a freestanding ZrO2 membrane with (101) faces and 3 cation layers, derived from the centrosymmetric Pbcn polymorph (Miller indices referred to a 5.0 × 5.6 × 5.2 Å cell, clean surface) was studied in PBEsol on r2SCAN+rVV10 geometries (remark: not checked against measurements), where its bulk energy difference ΔE, parent phase minus monoclinic (P21/c) phase equals 159.5 meV per cation.

a free-standing (101) film of 3 cation layers cut from tetragonal (P42/nmc) HfO2 (indexed on a 3.6 × 3.6 × 5.2 Å cell, with 4 H2O taken up on each face per 45 Å² cell) was studied in one-shot HSE06 on r2SCAN+rVV10 orbitals and geometries (remark: not checked against measurements), where its bulk energy difference ΔE, parent phase minus monoclinic (P21/c) phase equals 155.5 meV per cation.

a freestanding Hf0.5Zr0.5O2 membrane with (111) faces and 5 cation layers, derived from the centrosymmetric Pbcn polymorph (indices defined for lattice constants 4.9, 5.7, 5.2 Å, hafnium and zirconium occupying alternate planes, nothing adsorbed) was studied in LDA on r2SCAN+rVV10 geometries (remark: not checked against measurements), where its bulk energy difference ΔE, parent phase minus monoclinic (P21/c) phase equals 194.4 meV per cation.